Simulation summary

Task: estimate the PBE+D3(BJ) result for Sb2Te3 (space group R-3m) (+1% biaxial strain in the (0001) plane).
Answer: lattice parameter a 4.315 angstrom, lattice parameter c 29.55 angstrom, calculated density 6.550 g/cm^3, average nearest-neighbor distance ⟨dNN⟩ 3.044 angstrom, shortest bond length from Sb to its first coordination sphere 3.015 angstrom and maximum distance from Sb to its first-shell neighbors 3.158 angstrom
Measurements on unstrained Sb2Te3 (R-3m) find a density of 6.5 g/cm³ (300 K). Measurements on unstrained Sb2Te3 (tetradymite structure, R-3m) find a = 4.262, c = 30.45 Å.

Task: estimate the PBE result for ordered K0.5Na0.5Cl (space group P-3m1).
Answer: lattice parameter a 4.163 angstrom, lattice parameter c 7.323 angstrom, calculated density 2.009 g/cm^3, average nearest-neighbor distance ⟨dNN⟩ 2.967 angstrom, shortest bond length from K to its first coordination sphere 3.142 angstrom and maximum distance from K to its first-shell neighbors 3.142 angstrom
Measurements on K0.5Na0.5Cl (alloy, Fm-3m) find a density of 2.0368 g/cm³ (directly measured bulk density, includes Schottky defects).

Q: What does PBEsol give for ScInGa2O6 (space group R3) (at 12 GPa)?
A: The lattice parameter a is 5.148 angstrom, the lattice parameter c is 13.35 angstrom, the calculated density is 6.425 g/cm^3, the average nearest-neighbor distance ⟨dNN⟩ is 1.938 angstrom, the shortest bond length from O to its first coordination sphere is 1.908 angstrom and the maximum distance from O to its first-shell neighbors is 2.239 angstrom.

Task: estimate the PBE result for RhCu2Al6 (space group C2/m) (+2% uniaxial strain along [100]).
Answer: lattice parameter a 8.342 angstrom, cell length b 5.884 angstrom, lattice parameter c 6.603 angstrom, calculated density 4.318 g/cm^3, average nearest-neighbor distance ⟨dNN⟩ 2.507 angstrom and shortest bond length from Al to its first coordination sphere 2.490 angstrom

Q: What does PBE give for Ca3Co3Cu5Sn4 (space group Cc)?
A: The lattice parameter a is 9.084 angstrom, the cell length b is 15.73 angstrom, the lattice parameter c is 7.643 angstrom and the interaxial angle β in the conventional cell is 90.10 deg.

Task: estimate the PBEsol result for IrMoO5 (space group Amm2) (-1.6% biaxial strain in the (001) plane).
Answer: lattice parameter a 3.693 angstrom, cell length b 3.845 angstrom, lattice parameter c 12.43 angstrom, calculated density 6.925 g/cm^3, average nearest-neighbor distance ⟨dNN⟩ 1.864 angstrom and shortest bond length from O to its first coordination sphere 1.779 angstrom

Task: estimate the PBEsol result for SiAl7 (space group P4/mmm).
Answer: lattice parameter a 5.742 angstrom, lattice parameter c 3.860 angstrom, calculated density 2.831 g/cm^3 and average nearest-neighbor distance ⟨dNN⟩ 2.794 angstrom

Q: What does PBEsol give for Ag5PS4I2 (space group Amm2) (+2% biaxial strain in the (001) plane)?
A: The lattice parameter a is 7.583 angstrom, the cell length b is 11.43 angstrom, the lattice parameter c is 6.397 angstrom, the calculated density is 5.704 g/cm^3, the average nearest-neighbor distance ⟨dNN⟩ is 2.379 angstrom and the shortest bond length from I to its first coordination sphere is 2.827 angstrom.

Task: estimate the PBE result for a sheet of Ti3Se5S.
Answer: lattice parameter a 6.091 angstrom, average nearest-neighbor distance ⟨dNN⟩ 2.500 angstrom, thickness excluding van der Waals radii 3.121 angstrom, shortest bond length from Ti to its first coordination sphere 2.418 angstrom and maximum distance from Ti to its first-shell neighbors 2.579 angstrom

Q: What does PBE give for HgZnSTe (space group R3m) (at 2 GPa)?
A: The lattice parameter a is 4.252 angstrom, the lattice parameter c is 20.66 angstrom, the calculated density is 6.555 g/cm^3, the average nearest-neighbor distance ⟨dNN⟩ is 2.462 angstrom, the shortest bond length from Te to its first coordination sphere is 2.618 angstrom and the maximum distance from Te to its first-shell neighbors is 2.797 angstrom.

Task: estimate the PBEsol result for Sc3In2N5 (space group R-3m) (-0.8% biaxial strain in the (0001) plane).
Answer: lattice parameter a 3.196 angstrom, lattice parameter c 39.34 angstrom, calculated density 6.220 g/cm^3, average nearest-neighbor distance ⟨dNN⟩ 2.253 angstrom, shortest bond length from In to its first coordination sphere 2.297 angstrom and maximum distance from In to its first-shell neighbors 2.300 angstrom

Q: What does PBE give for W6ZnSiSe6 (space group P-6)?
A: The lattice parameter a is 8.298 angstrom, the lattice parameter c is 4.600 angstrom, the calculated density is 10.11 g/cm^3 and the average nearest-neighbor distance ⟨dNN⟩ is 2.677 angstrom.